Simulation summary

[HSE06 ΔSCF on r2SCAN+rVV10 geometries] α-cristobalite SiO2(101) with 4.9 Q³ silanols/nm², surface O atom (bonded to H and Si, and to Zr of the adsorbate; level with the adsorbate-free surface's top heavy atom) beside the adsorbed product of the step O-Zr(NEtMe)3* + NH3 → O-Zr(NH2)(NEtMe)2* + HNEtMe (earlier: Zr(NEtMe)4 binds at O-H and loses NEtMe as HNEtMe), coverage 0.61 per nm² (remark: its lab check passed, but had no case like this; the product may have lower forms): O 1s core-level binding energy (CLBE, from the surface's pre-adsorption vacuum level, aligned to one measured peak) = 538.98 eV, O 1s core-level shift with respect to the substrate line = 1.03 eV
[r2SCAN ΔSCF on r2SCAN+rVV10 geometries] hydroxylated monoclinic HfO2(001) surface (7.6 bridging OH/nm²), surface O atom (bonded to 2 Hf, and to Hf of the adsorbate; 0.1 Å below the adsorbate-free surface's top heavy atom) beside the adsorbed product of the step O-H* + (O)2HfCl2* → (O)3HfCl* + HCl (earlier: HfCl4 binds at O-H and loses Cl as HCl, then the grafted group loses Cl as HCl to another O-H), coverage 0.95 per nm² (remark: its lab check passed, but had no case like this; the product may have lower forms): O 1s core-level binding energy (CLBE, from the surface's pre-adsorption vacuum level, aligned to one measured peak) = 534.92 eV, O 1s core-level shift with respect to the substrate line = -0.38 eV, O 1s XPS shift due to initial-state effects, measured from the substrate's own peak = -0.54 eV, final-state contribution to the O 1s core-level shift relative to the substrate peak = 0.16 eV